DFT results

## initially clean asymmetric-dimer Si(100)-p(2×2) with HCl added to a coverage of 6.8 × 10¹⁴ cm⁻², recoil ejection of Cl from the surface, primary knock-on atom Cl in the topmost position, 1 Cl–Si bond to the slab, directed along the normal toward vacuum, 1.18 nm² cell, 0 K
DFT (r2SCAN) results
bond length d_Cl–Si to the substrate before the impulse: 2.04 Å
net atomic charge from Bader analysis of the Cl atom about to be kicked: -0.73 e